We ran DFT-HSE06 on OsLuSi$_3$ (No. 107) and found that its lowest ω$_{opt}$(Γ) (< 0 if imaginary) is 95.85 cm-1.
When AuBiF$_6$ (No. 225) is calculated with vdW-DF-C09 (remark: doubtful: a missing or small moment may come from starting with too little spin, or none), the DOS near E$_F$ (about ±0.2 eV) is 0.439 states/eV per atom.